Simulation summary

## hexagonal boron nitride, Al–Si complex (AlB–SiB), using measured cell parameters, net charge +1
DFT-r2SCAN results
remark: such values missed their lab check
initial-state N 1s binding-energy shift from the perfect crystal (one atom 0.9 Å from the defect's centre): -0.30 eV
initial-state N 1s binding-energy shift from the perfect crystal (one atom 2.0 Å from the defect's centre): 0.75 eV
initial-state N 1s binding-energy shift from the perfect crystal (one atom 2.1 Å from the defect's centre): -0.42 eV
initial-state N 1s binding-energy shift from the perfect crystal (one atom 2.8 Å from the defect's centre, the lower in value of 2 sorts there): -0.68 eV
initial-state N 1s binding-energy shift from the perfect crystal (one atom 2.8 Å from the defect's centre, the higher in value of 2 sorts there): 0.60 eV
initial-state N 1s binding-energy shift from the perfect crystal (one atom 3.0 Å from the defect's centre): 2.61 eV